DFT results

When Mo2S3Se [C2/m, no. 12] (+1.6% biaxial strain in the (100) plane, other dimensions held) is calculated with GFN1-xTB (tight binding), the harmonic average of the effective mass of holes over crystal directions is 1.238 m_0.
When rock-salt magnesium oxide (-1.6% biaxial strain in the (001) plane) is calculated with PBE, the harmonic average of the effective mass of holes over crystal directions is 0.964 m_0, the strain energy Es is 5.146 meV/atom and the half-trace of the in-plane stress tensor (compression negative) is -5.444 GPa.
We ran GLLB-SC on VInSr2O6 [Fm-3m, no. 225] (+2.25% shear strain between [110] and [001]) (remark: doubtful) and found that its harmonic average of the effective mass of holes over crystal directions is 1.536 m_0.
When Hf3SiO8 [Fmm2, no. 42] (on the lattice of Hf3TiO8) is calculated with PBEsol, the harmonic average of the effective mass of holes over crystal directions is 2.093 m_0.
When InY2N3 [P-3m1, no. 164] is calculated with PBE, the harmonic average of the effective mass of holes over crystal directions is 0.463 m_0.
When In6GaP7 [R3m, no. 160] (-0.8% biaxial strain in the (0001) plane) is calculated with PBEsol, the harmonic average of the effective mass of holes over crystal directions is 0.132 m_0, the strain energy Es is 1.413 meV/atom and the half-trace of the in-plane stress tensor (compression negative) is -1.159 GPa.
When CuCNO [R3m] is calculated with r2SCAN (remark: doubtful), the harmonic average of the effective mass of holes over crystal directions is 1.799 m_0.
When Ge2SSe [P2_1/c, no. 14] is calculated with rev-vdW-DF2, the harmonic average of the effective mass of holes over crystal directions is 0.565 m_0 and the energy relative to the Pmn21 ordering is -1.114 meV/atom.
When Hf3ZrO8 [Pmm2] (-0.8% biaxial strain in the (100) plane) is calculated with PBEsol (remark: doubtful), the harmonic average of the effective mass of holes over crystal directions is 1.727 m_0.
We ran r2SCAN on HfTiO4 [Pmc21] (-0.75% biaxial strain in the (100) plane) and found that its harmonic average of the effective mass of holes over crystal directions is 3.842 m_0, its strain energy Es is 0.353 meV/atom and its half-trace of the in-plane stress tensor (compression negative) is -0.418 GPa.
When Sn2SrCaO6 [P4/mmm, no. 123] (at 3 GPa) is calculated with BLYP (remark: doubtful), the harmonic average of the effective mass of holes over crystal directions is 1.064 m_0.
We ran rSCAN on tristrontium tungstate [R-3, no. 148] (on the lattice of Ca3WO6) and found that its harmonic average of the effective mass of holes over crystal directions is 3.280 m_0.
When Ga2InP3 [I-4m2, no. 119] (-3.6% uniaxial strain along [100], other dimensions held) is calculated with rev-vdW-DF2, the harmonic average of the effective mass of holes over crystal directions is 0.172 m_0, the strain energy Es is 12.79 meV/atom and the uniaxial stress (tension positive) is -5.284 GPa.
We ran r2SCAN+rVV10 on Ga4TeSe3 [P3m1, no. 156] (+0.5% biaxial strain in the (0001) plane) and found that its harmonic average of the effective mass of holes over crystal directions is 0.195 m_0.
We ran PBE+D3(BJ) on ReSSe [P-1, no. 2] (-1% biaxial strain in the (001) plane) and found that its harmonic average of the effective mass of holes over crystal directions is 0.980 m_0, its strain energy Es is 3.340 meV/atom and its half-trace of the in-plane stress tensor (compression negative) is -2.808 GPa.
When monoclinic LaTaO4 [P21/c] (+1% uniaxial strain along [010]) is calculated with r2SCAN, the harmonic average of the effective mass of holes over crystal directions is 2.087 m_0, the strain energy Es is 0.820 meV/atom and the uniaxial stress (tension positive) is 2.104 GPa.